Calculated properties

r2SCAN run on cubic Fe8NiRh7 (space group Pm-3m) finished: largest atomic moment = 3.39 μB, magnetisation = 1.89 T, size of the spin polarisation at Fermi level = 83 %, lead of parallel spins over the best other order = 48 meV per magnetic atom
r2SCAN run on tetragonal Mn2AlGe (space group I4/mmm) finished: shear modulus = 70 GPa, Young's modulus = 173 GPa
r2SCAN run on monoclinic Fe3Co4 (space group C2/m) finished: bulk modulus = 198 GPa
r2SCAN run on Ta3Mn3C (space group I41md) finished: net magnetic moment = 0.32 μB/atom
r2SCAN+rVV10 run on tetragonal TeI2 (tellurium diiodide) (space group P42/mnm) finished: volume = 48.5 Å³/atom
r2SCAN run on monoclinic Li2Ti5Se8 (space group Cm) finished: largest atomic moment = 1.10 μB, magnetisation = 0.01 T, size of the spin polarisation at Fermi level = 40 %
r2SCAN+rVV10 run on hexagonal MoNi2P3 (space group P-6m2) finished: density = 6.55 g/cm³, cohesive energy = 4.97 eV/atom, states at Fermi level = 0.346 per eV per atom
r2SCAN run on TaFe2Rh (space group P4/mmm) (remark: the magnetic order is undecided) finished: net magnetic moment = 1.30 μB/atom
r2SCAN run on orthorhombic Zr2Cr3Si5 (space group Fmmm) finished: net magnetic moment = 0.36 μB/atom
r2SCAN run on monoclinic RaAg2Au4 (space group C2/c) finished: volume = 22.8 Å³/atom
r2SCAN+rVV10 run on TiSe3 (space group P21/m) finished: formation energy = -0.97 eV/atom
r2SCAN run on MoCoPt2 (space group I4/mmm) finished: largest atomic moment = 1.87 μB, magnetisation = 0.09 T, size of the spin polarisation at Fermi level = 2 %, lead of parallel spins over the best other order = -11 meV per magnetic atom
r2SCAN run on tetragonal LaCr3 (space group P4/nmm) (remark: the magnetic order is undecided) finished: net magnetic moment = 0.15 μB/atom
r2SCAN run on SrF2 (space group P4/nmm), (102) surface finished: surface energy = 0.60 J/m2; vs experimental value: SrF2 (fluorite, Fm-3m): surface energy 0.42 J/m² (controlled cleavage)
r2SCAN run on Cu5In2Ga3S10 (space group I-4) finished: bulk modulus = 80 GPa
HSE06 run on hexagonal BaReO3 (space group P63/mmc) finished: volume = 13.4 Å³/atom
r2SCAN+U run on monoclinic V2SiO6 (space group C2/c) finished: calculated least direct gap = 3.12 eV
r2SCAN run on monoclinic ScGaHfO5 (space group Pm) finished: volume = 12.7 Å³/atom
r2SCAN+rVV10 run on rhombohedral SrGe4 (space group R-3m) finished: density = 5.17 g/cm³, energy above competing phases = 56 meV/atom, cohesive energy = 3.94 eV/atom, states at Fermi level = 0.06 per eV per atom
r2SCAN run on rhombohedral YFeO3 (yttrium orthoferrite) (space group R3c) finished: largest atomic moment = 3.76 μB, magnetisation = 0.00 T, lead of parallel spins over the best other order = -279 meV per magnetic atom; vs experimental value: YFeO3 (Pnma): saturation magnetisation 0.0105 T (orthoferrite, weak net moment)
r2SCAN run on ZnMoN2 (space group P63/mmc) finished: density = 7.96 g/cm³, cohesive energy = 4.58 eV/atom
r2SCAN run on tetragonal MgBeSi2 (space group P42/nmc) finished: density = 2.36 g/cm³, energy above competing phases = 207 meV/atom, cohesive energy = 3.58 eV/atom, states at Fermi level = 0.10 per eV per atom
PBEsol run on hexagonal Mn2B5 (space group P63/mmc) finished: bulk modulus = 298 GPa
r2SCAN+U+rVV10 run on YBiCo2Se5 (space group P21/m) finished: volume = 26.6 Å³/atom